DFT results

Compound & Symmetry & Theory & Remark & Bulk over shear modulus & Longitudinal sound speed [km/s] & Transverse sound speed [km/s] & Mean sound speed [km/s] & Debye temperature [K] & Minimum lattice thermal conductivity [W/(m K)] \\
\hline
manganese silicide (Mn$_{8}$Si) & Fmm2, No. 42 & r²SCAN & metallic, and in good metals electrons carry most of the heat & 1.45 & 5.02 & 3.01 & 3.33 & 416 & 1.1 \\